Calculated properties

r2SCAN gives the recoil ejection of O from the surface of monoclinic-phase ZrO₂(-111) without adsorbates (velocity given to the outermost O atom at 25° from the outward normal, random unshadowed azimuth, O-Zr bonds to the surface: 2, 1.33 nm² cell, T = 0 K) a mean length of its O–Zr bonds with the surface prior to the kick of 1.98 Å, a pre-recoil Bader charge QB of the O that receives the kick of -1.20 e and an avg. Bader charge (bonded Zr neighbors, pre-kick) of 2.62 e.